Computed values

Zr2VSe6, isolated sheet / r²SCAN+D3(BJ)-ATM / work function 5.87 eV
SrAuZn2Ga in I4mm, #107, neutral missing zinc atom, 25-atom host supercell / optB88-vdW / density of states within about 0.4 eV of the Fermi level 0.479 states/eV per atom
Ga6S6TeSe2 in C2/m, #12 / rev-vdW-DF2 / mean distance from Te to its 6 nearest neighbours 2.868 Å / mean distance from Se to its 6 nearest neighbours 2.824 Å
MgIr8, (110) surface slab, slab thickness ca. 12 Å, Miller indices {100} in the underlying cubic lattice, Co substitution at the outermost Ir positions / PBEsol+DMFT / largest lasting moment of a d shell in the paramagnet 1.497 μB / largest instantaneous moment of a d shell 1.825 μB / mass enhancement of the quasiparticles 3.201
Li2RuSnO6 in Pnn2, (100) surface, 7.4 Å film / vdW-DF (remark: doubtful: the smearing may have much effect on the result) / net magnetic moment 0.11 μB per atom
InGa3As4 in Pm, #6, neutral missing arsenic atom (site 3 of 4), 32-atom supercell, referenced to the pure elements / r²SCAN+rVV10 / formation energy 2.92 eV
Cu3Au-type Pd3Sn, gold-on-palladium substitution, 1 of 24 replaced / DFT-r2SCAN / lattice constant a 4.009 Å / mean distance from the doped site to its 12 nearest neighbours 2.856 Å / change in volume per atom 0.489 %
antifluorite Mg2C, rhodium-on-magnesium substitution, with 2.5% rhodium / vdW-DF-cx (remark: doubtful: the cell's symmetry or starting geometry may have kept it from a lower structure) / net spin moment of the cell 2.981 μB / largest spin moment on one atom 1.060 μB
CaPdCd in Pnma, #62, neutral palladium on the cadmium site, 24-atom supercell, referenced to the pure elements / DFT-r2SCAN / formation energy 0.08 eV
U2Rh2In in P4/mbm, #127, (100) surface plane, 11.3 Å thin film / DFT-r2SCAN / density of states within about 0.2 eV of the Fermi level 1.155 states/eV per atom / spin polarisation near the Fermi level 50.59 % / largest spin moment on one atom 2.571 μB
WPd4Au in Pmmm, #47, lithium-on-palladium substitution (next to 4 Au, 7 Pd and 1 W), 1 of 24 replaced / DFT-r2SCAN / substitution energy -0.52 eV
RbPt2S3 in R-3m, Ag substituting for Pt (6-fold site), 1 in 8 / MS1 (remark: doubtful: a missing or small moment may come from starting with too little spin, or none) / computed gap between filled and empty levels 0.000 eV
Ca2Ga3Al in Cm, #8 / DFT-PBEsol / density of states within about 0.2 eV of the Fermi level 0.351 states/eV per atom / shear modulus (Hill average) 36.88 GPa / Young's modulus (Hill average) 90.55 GPa / Poisson's ratio (Hill average) 0.228 / longitudinal speed of sound in a polycrystal 4.987 km/s / transverse speed of sound in a polycrystal 2.961 km/s
HfTi2AlN in Cmcm / optB86b-vdW / density of states within about 0.4 eV of the Fermi level 0.584 states/eV per atom
LaAuS2 in C2/m, #12, (010) surface plane, 9.2 Å thin film / r²SCAN+D3(BJ) / surface energy 0.66 J/m²
Ga4AlN4P in Imm2, #44, neutral missing phosphorus atom, 50-atom supercell, referenced to the pure elements / DFT-PBEsol / formation energy -0.62 eV
LaPt3Sb in I4mm, #107 / PET-OMat-S (machine-learned potential) / volume 21.4 Å³ per atom
PrAgSb2 in P4/nmm, #129, (100) surface plane, 4.3 Å thin film / DFT-PBEsol / surface energy 0.96 J/m²
B11 TiAg in P4/nmm, Cd substituting for Ag, 1 in 16 / PET-MAD-S 1.6 (machine-learned potential) / substitution energy -0.10 eV
TaW3S2Se6 in P-6m2, #187, antimony-on-selenium substitution (site 1 of 3), 1 of 18 replaced / r²SCAN+D3(BJ) / density of states within about 0.4 eV of the Fermi level 0.198 states/eV per atom
Cu2ZnPbSe4 in Fmm2, #42 / DFT-r2SCAN / density of states within about 0.4 eV of the Fermi level 0.351 states/eV per atom
GaAlAsSb in Pmm2 / SevenNet-l3i5 (machine-learned potential) / volume 26.6 Å³ per atom
Rh7Al3 in C2/m, #12, (100) surface plane, 12.8 Å thin film / r²SCAN-L / work function 4.66 eV
Nb4RhPt3 in P4/mmm, #123 / DFT-HSE06 (remark: doubtful: it includes the strain energy of another functional's geometry) / formation energy -0.71 eV per atom
SnGe4S2Te3 in Cm, #8, neutral missing tellurium atom (site 3 of 3), 30-atom supercell, referenced to the pure elements / revTPSS (remark: doubtful: it includes the strain energy of another functional's geometry) / formation energy 2.03 eV
Zr3FeSi3 in C2/m, #12 / DFT-HSE06 / density of states within about 0.4 eV of the Fermi level 0.312 states/eV per atom
Ni5Cu3In4 in P3m1, Au substituting for Cu (next to 5 In and 9 Ni), 1 in 9 / r²SCAN+rVV10 / density of states within about 0.4 eV of the Fermi level 0.534 states/eV per atom
AgIn4 in I4/mmm, #139, neutral carbon interstitial, Ag-rich limit, 25-atom supercell / DFT-HSE06 (remark: doubtful: it includes the strain energy of another functional's geometry) / formation energy 3.37 eV
Ta2Mn in I4/mmm, #139, (001) surface plane, 4.8 Å thin film / r²SCAN+rVV10 / surface energy 3.58 J/m²
SbAlTe3 in P2_1/m, #11 / DFT-HSE06 (remark: doubtful: the gap is so narrow that the bands may be inverted) / hole mass (harmonic mean over directions) 0.551 m_e
Ta2NbRu in Fm-3m, #225, (110) surface plane, 9.0 Å thin film / r²SCAN+SOC / density of states within about 0.2 eV of the Fermi level 0.874 states/eV per atom
Nb8In in I4/mmm, #139, (110) surface plane, 13.9 Å thin film / DFT-r2SCAN / computed band gap 0.00 eV